DFT-r2SCAN predicts that triclinic titanium chromium molybdenum carbide Ti2CrMoC4 in P-1 has a density of states within about 0.4 eV of the Fermi level of 0.281 states/eV per atom and a largest spin moment on one atom of 1.951 μB.

DFT-r2SCAN predicts that tetragonal zirconium tantalum silicide Zr2TaSi2 in P4/mbm has an energy of formation of -0.89 eV per atom.

HSEsol gives a (001) thin film of intermetallic Ni4Au2Sn7 (~8 Å thick, indexed on the ordered crystal's axes) a calculated band gap of 0.00 eV.

HISS predicts that the (0001) surface of Pd3In in P63/mmc (15.9 Å film) has a calculated band gap of 0.00 eV.

vdW-DF2 predicts that cubic yttrium gallium oxide Y6Ga2O in Fm-3m has a density of states within about 0.4 eV of the Fermi level of 0.906 states/eV per atom.

DFT-PBEsol gives a Ru_Ta center in β-TaNO in P21/c (sublattice concentration 1/8) a net spin moment of the cell of 1 μB and a largest spin moment on one atom of 0.612 μB.

mBEEF gives cubic chromium silver zinc sulfide Cr4AgZnS8 in F-43m (remark: doubtful: it includes the strain energy of another functional's geometry) an energy of formation of -0.84 eV per atom.

DFT-HSE06 predicts that a neutral Ga_In center in tetragonal InGa3P2As2 in P-4m2 (32-site supercell) has a calculated widest gap near the Fermi level of 1.500 eV and a calculated gap between filled and empty levels of 1.500 eV.